With r²SCAN+rVV10, we obtain for polar Pca2₁ orthorhombic ZrO2 ((011) growth plane, +2% biaxial strain) (remark: not checked against measurements) a calculated bandgap energy of 4.35 eV.
With HSE06 on r²SCAN+rVV10 geometries, we obtain for antipolar Pbca HfO2 co-doped with 6.25% La and 6.25% Al on the cation sublattice and charge-compensated by 3.12% vacancies on the O sublattice (0 GPa, Hf28La2Al2O62 quasirandom supercell, single configuration) (remark: not checked against measurements) a calculated bandgap energy (counting any defect levels) of 5.61 eV.
Calculations on a brookite cell of 8 TiO2 units with tin on 4 of its titanium sites (space group P1, single quasi-random configuration, relaxed stress-free cell) with HSE06 on r²SCAN+rVV10 geometries (remark: not checked against measurements; the brookite cell's phonons weren't tested) yield a calculated bandgap energy of 4.35 eV.
Calculations on anatase TiO2 co-doped with 1 Al and 1 V on Ti sites per 8 formula units (stress-free P2 structure, lowest-energy arrangement identified) with HSE06 on r²SCAN+rVV10 geometries (remark: not checked against measurements) yield a calculated bandgap energy of 3.10 eV.
Calculations on tetragonal (P42/nmc) Hf0.5Zr0.5O2 with La on 3.12% of the cation sites, Ga on 3.12% of the cation sites and compensating vacancies on 1.56% of the O sites (stress-free, one quasi-random Hf15Zr15LaGaO63 cell) with HSE06 (remark: not checked against measurements; the tetragonal cell is distorted, and is tetragonal only on average) yield a calculated bandgap energy (counting any defect levels) of 5.78 eV.
Calculations on monoclinic (P21/c) Hf0.5Zr0.5O2 with Ga on 6.25% of the cation sites and Ta on 6.25% of the cation sites (stress-free, one quasi-random Hf14Zr14Ga2Ta2O64 cell) with r²SCAN+rVV10 (remark: not checked against measurements) yield a calculated bandgap energy (counting any defect levels) of 4.02 eV.
With LDA, we obtain for antipolar orthorhombic (Pbca) HfO2 with Sc on 3.12% of the cation sites and Nb on 3.12% of the cation sites (stress-free, one quasi-random Hf30ScNbO64 cell) (remark: not checked against measurements) a calculated bandgap energy (counting any defect levels) of 3.23 eV.
Calculations on wurtzite AlN doped with 41.7% Sc on the cation sites (Al28Sc20N48 SQS (one configuration), (0001) film strained biaxially by +2%, homogeneous +P to -P or reverse switching through the layered hexagonal structure) with HSE06 on r²SCAN+rVV10 geometries yield a calculated bandgap energy (at the transition state) of 2.34 eV.
With PBEsol, we obtain for AlN with dual cation substitution by Zn (8.33%) and Si (8.33%) in the layered-hexagonal (h-BN-type) phase, layers held planar (+1% biaxial strain relative to the wurtzite phase's (0001) plane, one Al40Zn4Si4N48 SQS cell) (remark: the same calculation in HSE06 missed its lab check) a calculated bandgap energy (counting any defect levels) of 3.06 eV.
Calculations on gadolinium-doped Hf0.5Zr0.5O2 in the polar Pca2_1 phase, Gd on 6.25% of cation sites with compensating V_O on 1.56% of O sites ((111) film, in-plane biaxial strain +2%, a single quasi-random Hf15Zr15Gd2O63 configuration) with HSE06 on r²SCAN+rVV10 geometries (remark: not checked against measurements; 4f levels left out) yield a calculated bandgap energy (counting any defect levels) of 4.92 eV.
With LDA, we obtain for layered hexagonal (held flat) GaN with Lu on 16.7% of the cation sites (stress-free, one quasi-random Ga40Lu8N48 cell) (remark: the same calculation in HSE06 missed its lab check) a calculated bandgap energy (counting any defect levels) of 1.38 eV.
Calculations on an AbC-AbC-stacked parallel PtS2 bilayer (bottom-up stacking notation, uppercase anions) with HSE06 on r²SCAN+rVV10 geometries (remark: not checked against measurements) yield a calculated bandgap energy of 1.80 eV.
With HSE06 on r²SCAN+rVV10 geometries, we obtain for antipolar orthorhombic (Pbca) ZrO2 with Sr on 6.25% of the cation sites and compensating vacancies on 3.12% of the O sites, with the dopants filling adjacent cation planes in turn, normal to the polar phase's c axis (fully relaxed Zr30Sr2O62 supercell) (remark: not checked against measurements) a calculated bandgap energy (counting any defect levels) of 5.22 eV.
With HSE06 on r²SCAN+rVV10 geometries, we obtain for monoclinic (P21/c) ZrO2 with Gd on 12.5% of the cation sites, Ge on 6.25% of the cation sites and compensating vacancies on 3.12% of the O sites (stress-free, one quasi-random Zr26Gd4Ge2O62 cell) (remark: not checked against measurements; 4f levels left out) a calculated bandgap energy (counting any defect levels) of 5.03 eV.
Calculations on yttrium–scandium co-doped tetragonal HfO2 (P42/nmc), on 3.12% and 3.12% of cation sites respectively, with 1.56% of O sites vacant as compensation (0 GPa, Hf30YScO63 quasirandom supercell, single configuration) with HSE06 on r²SCAN+rVV10 geometries (remark: not checked against measurements; the tetragonal cell is distorted, and is tetragonal only on average) yield a calculated bandgap energy (counting any defect levels) of 5.89 eV.
With LDA, we obtain for the tetragonal (P42/nmc) phase of Hf0.5Zr0.5O2 doped with Mg on 3.12% of cation sites, with 1.56% of the O sites vacant for charge compensation (in-plane cell vectors of the polar phase's (111) plane scaled by +3% biaxial strain, own orientation of lowest energy, one special quasi-random Zr16Hf15MgO63 cell) (remark: not checked against measurements; the tetragonal cell is distorted, and is tetragonal only on average) a calculated bandgap energy (counting any defect levels) of 3.93 eV.
With HSE06 on r²SCAN+rVV10 geometries, we obtain for Y-substituted Al0.83Sc0.17N in the zinc blende structure, with an Y cation site fraction of 2.08% (0 GPa, Al39Sc8YN48 quasirandom supercell, single configuration) (remark: this method missed its lab check) a calculated bandgap energy (counting any defect levels) of 4.07 eV.
With HSE06 on r²SCAN+rVV10 geometries, we obtain for P42/nmc HfO2 containing 6.25 cation% Sc, compensating O vacancies on 1.56% and further uncompensated O vacancies on 3.12% of the O sites (0 GPa, Hf30Sc2O61 quasirandom supercell, single configuration) (remark: not checked against measurements; the tetragonal cell is distorted, and is tetragonal only on average) a calculated bandgap energy (counting any defect levels) of 2.07 eV.
With r²SCAN+rVV10, we obtain for the perovskite polymorph of SrTiO3 (pseudomorphic (110) film on SrIrO3, Cc symmetry) (remark: not checked against measurements; its symmetry isn't settled) a calculated bandgap energy of 2.34 eV.
Calculations on antipolar o-Hf0.5Zr0.5O2 (Pbca) with 6.25% La cation substitution compensated by 1.56% vacancies on the O sublattice (in-plane cell vectors of the polar phase's (001) plane scaled by -1% biaxial strain, own orientation of lowest energy, one special quasi-random Hf15Zr15La2O63 cell) with HSE06 on r²SCAN+rVV10 geometries (remark: not checked against measurements) yield a calculated bandgap energy (counting any defect levels) of 5.15 eV.
Calculations on layered hexagonal (held flat) GaN with La on 16.7% of the cation sites (clamped to the wurtzite phase's (0001) plane at +2% biaxial strain, one quasi-random Ga40La8N48 cell) with PBEsol (remark: the same calculation in HSE06 missed its lab check) yield a calculated bandgap energy (counting any defect levels) of 1.05 eV.
Calculations on the layered Ruddlesden-Popper perovskite Sr5Ti4O13 ((001) film at +0.5% biaxial strain, space group Ccc2) with HSE06 on r²SCAN+rVV10 geometries (remark: not checked against measurements; its symmetry isn't settled) yield a calculated bandgap energy of 3.35 eV.
Calculations on aluminum-doped Hf0.5Zr0.5O2 in the polar Pca2_1 phase, Al on 6.25% of cation sites with compensating V_O on 1.56% of O sites (zero stress, single Hf15Zr15Al2O63 SQS cell, homogeneous polarization switching with polar and spacer layers interchanged) with HSE06 on r²SCAN+rVV10 geometries yield a calculated bandgap energy (at the transition state) of 5.27 eV.
With LDA, we obtain for co-substituted orthorhombic HfO2 (space group Pbcn, No. 60) with 3.12% La occupancy of the cation sites and 1.56% F occupancy of the anion sites (0 GPa, Hf31LaO63F quasirandom supercell, single configuration) (remark: not checked against measurements) a calculated bandgap energy (counting any defect levels) of 4.77 eV.